With LAK ΔSCF on r2SCAN geometries, we obtain for a Zn atom (with a share of the trapped electrons; neighbours O at 1.97, 2.04 and 2.05 Å; nearest metal Ga at 2.50 Å; 4.31 Å from the defect) at interstitial H (charge -1; as a hydroxyl; nearest metals Ga at 2.2 Å, Zn at 2.3 Å, Ga at 2.7 Å, Ga at 2.7 Å and In at 3.0 Å) in amorphous InGaZnO4 (remark: not checked against measurements; a learned potential made the glass; metals trap two of the electrons, and in HSE06 such forms are almost never as stable as charge +1; without the cell's charged background, about 0.2 eV higher per unit of positive charge) a Zn 2p BE shift vs. mean Zn BE of the defect-free film of 0.09 eV.